DFT results

* oxygen-vacancy–nitrogen complex near the interface of an amorphous Al2O3 film on amorphous InGaZnO4, d_int = 0.4 Å (in a-Al2O3, from interface #2): HSE06 (remark: one site in one model; this method missed its lab check) isotropic HFCC (14N) of the atom with the largest spin population, charge state +4 45.1 MHz
* aqueous conversion of [Co(HPO4)(H2O)5] (octahedral, quartet, ligand bound by 1 phosphoryl O, protonated at phosphoryl O) to [Co(HPO4)(H2O)4] (octahedral, quartet, ligand bound by 2 phosphoryl O, protonated at phosphoryl O), balanced by liquid water; ligand, in any protonation state: phosphate: LC-ωPBE-D3(BJ)/SMD//B3LYP-D4 with no outer waters (remark: not checked against measurements; a structure keeps a stray imaginary mode) ΔG°(25 °C) 7.7 kJ mol⁻¹
* gas-phase dissociative ionization e⁻ + GaMe2(NHMe) → GaMe2 + NHMe⁺ (rearranged) + 2 e⁻: ωB97M-V//ωB97X-D3(BJ) (remark: not checked against measurements) 0 K thermochemical threshold energy 9.60 eV
* one adsorbed B atom on an Cu(111) substrate: r2SCAN+rVV10 (remark: this method missed its lab check on barriers) minimum activation energy for surface diffusion by hopping 0.053 eV
* Cl–Si(100)(2×1) with one Si–Cl bond per dimer atom, C atom (in C7H6O; bonded to H and 2 C; one of 5 alike) of reacted benzaldehyde (inserted into a surface Si-Si bond), 0.85 nm⁻² coverage: r2SCAN ΔSCF on r2SCAN+rVV10 geometries (remark: its lab check passed, but had no case like this; other products may be lower) C 1s core ionization energy (relative to the vacuum level of the surface with no adsorbate, calibrated using one experimental peak) 289.41 eV
* Al(C2H7N)H3 crystal (C2H7N: SMILES CNC), crystal of discrete molecules packed in P21/c, 4 f.u. in the primitive cell: rev-vdW-DF2 (remark: this method missed its lab check on differences between like compounds; this functional's sublimation energies depend on the pseudopotentials) magnitude of the static lattice energy (vibrations neglected) 91.7 kJ mol⁻¹, subl. enthalpy (298 K) 85.7 kJ mol⁻¹, rigid-molecule static sublimation energy (in-crystal molecular geometry) 98.8 kJ mol⁻¹, ΔE_intra (crystal conformation → relaxed gas-phase conformation) -7.2 kJ mol⁻¹
* bare NiAl(110), surface Al atom (bonded to 6 Ni and 4 Al, and to Cl of the adsorbate; 0.1 Å below the adsorbate-free surface's top heavy atom; one of 3 alike) beside reacted WCl6 (split into Cl4W (on Al and Ni) and 2 × Cl (on Al and Ni)), coverage 1.08 per nm²: r2SCAN ΔSCF on r2SCAN+rVV10 geometries (remark: its lab check passed, but had no case like this; its calibration, in a metal, may not carry over; other products may be lower) Al 2p3/2 core-level binding energy relative to EF (calibrated against one experimental peak) 72.88 eV
* single Ru adatom on a free-standing pristine 1H-MoSe2 monolayer, at the saddle point for penetration through the sheet: r2SCAN+rVV10 normal distance to the central plane of the 2D layer 0.00 Å, QB(Ru) 0.10 e, Hirshfeld spin moment of Ru 0.41 μ_B, N↑ − N↓ 2 μ_B, minimum Ru–Mo separation 2.38 Å, minimum Ru–Se separation 2.50 Å
* Ru (space group P63/mmc), Br–vacancy complex, equilibrated vacancies, P_Br2 = 1 bar, provided no compound phase forms: PBEsol on rescaled r2SCAN geometries (remark: not checked against measurements) log10 of the equilibrium concentration of dissolved Br in atoms per host atom at 100 °C -52.8, log10 of the equilibrium concentration of dissolved Br in atoms per host atom at 400 °C -30.9, log10 of the equilibrium concentration of dissolved Br in atoms per host atom at 800 °C -20.6
* gas-phase oxidative-addition pathway from RhCl(PF3)2 + HI to RhHClI(PF3)2: PW6B95-D3(BJ)//ωB97X-D3(BJ) (remark: the same calculation in ωB97M-V missed its lab check on transition metals' reaction enthalpies) enthalpy change from reactants to products at 298 K -91.7 kJ mol⁻¹
* InAs (F-43m) with Sn on 3.7% of the In sites (6.6×10²⁰ cm⁻³), periodic array of neutral dopants, at the undoped r2SCAN+rVV10 lattice, no spin-orbit coupling: LAK on r2SCAN geometries (remark: the same calculation in HSE06 missed its lab check) absorption-edge blueshift of the pristine host in the rigid-band approximation (RBA) at equivalent electron doping 1.333 eV, Drude effective mass of the dopant-free host with as many conduction electrons, modelled with rigid bands 0.253 m0, unscreened plasma frequency ħω_p (rigid-band model of the undoped host, same electron density) 1.89 eV
* atomic Cl adsorbed on Si-terminated C49-TiSi2(021) (axes a < c < b): rev-vdW-DF2 (remark: this method missed its lab check) adsorption energy ΔE_ads (exothermic negative) -3.77 eV, ΔE_form (ref. HCl(g) and H2(g)) -1.50 eV